Simulation summary

| Formula | Case | Method | Remark | Result |
|---|---|---|---|---|
| Pca2_1 ZrO2 (101) slab in vacuum (8 cation layers) | polar axis [001], substitutions of 2 F for one O, 1 per side per 37 Å², surfaces named by the polarization before relaxation | r2SCAN+rVV10 | not checked against measurements; the film left that phase as it relaxed, and what it became depends on the search; the bare film is only metastable | reaction energy relative to the bare film per O replaced by 2 F, consuming HF and releasing H2O (negative if favorable) -3.746 eV |
| T-phase (P42/nmc) Hf0.5Zr0.5O2 (101) film with 5 layers of metal ions and vacuum on both sides | top and bottom each with 2 replacement(s) of one O by 2 F per 45 Å² cell, alternating atomic layers of Hf and Zr, (hkl) in the 3.6 × 3.6 × 5.2 Å setting | one-shot HSE06 on r2SCAN+rVV10 orbitals and geometries | not checked against measurements; the bare film is only metastable | reaction energy relative to the bare film per O replaced by 2 F, consuming HF and releasing H2O (negative if favorable) -2.094 eV; ionisation energy minus that of the adsorbate-free film (taken from the bulk valence band edge, mean of both sides) 1.53 eV |
| T-phase (P42/nmc) HfO2 (112) film with 8 layers of metal ions and vacuum on both sides | hkl for a 3.6 × 3.6 × 5.2 Å cell, 1 O_ads (peroxo) per 36 Å² cell per side | r2SCAN on r2SCAN+rVV10 geometries | not checked against measurements; the bare film is only metastable | energy of the peroxide-bearing film minus that of the bare film and the O2 consumed, per added O -0.648 eV |